crystal, space group, system, functional, result
Ga2Al3, R-3m, "(10-11) surface, 10.0 Å film", HISS, "near-Fermi-level density of states (DOS, window half-width ≈ 0.2 eV) 0.341 states/eV per atom"
YNiIn2, Cmcm, "(001) surface, 10.9 Å film", r2SCAN, "near-Fermi-level density of states (DOS, window half-width ≈ 0.2 eV) 0.736 states/eV per atom"
CaRuIrSi2, I-4m2, "neutral Ir vacancy, 25-atom cell, from the pure elements", r2SCAN+SOC, formation enthalpy 3.28 eV
RuCo2CuAl4 (100) surface, No. 139, 9.8 Å slab, r2SCAN, vacuum work function 4.95 eV